TlY5Te5 [C2/m, monoclinic] by r2SCAN -> bulk modulus 47 GPa
YInS3 [P2_12_12_1, orthorhombic] by r2SCAN -> bulk modulus 77 GPa
Sr2CuSi3 [Fmmm, orthorhombic] by r2SCAN -> bulk modulus 67 GPa
Y4BS3 [Cmmm] by PBEsol -> bulk modulus 95 GPa